Formula & Case & Functional & Remark & q_Bader(attacked Te) [e] & q_Bader(leaving O) [e] \\
\hline
vitreous TeO2 & reaction Te-O + NH3 → Te-NH2 + H-O of one molecule with one Te-O bond, host alone without the guest molecule, one representative 2.03 Å bond in a 123° Te–O–Te linkage, with 4 O ligands on the Te to be attacked and 2 Te on the leaving O & r2SCAN+rVV10 & a learned potential made the glass & 2.42 & -1.17 \\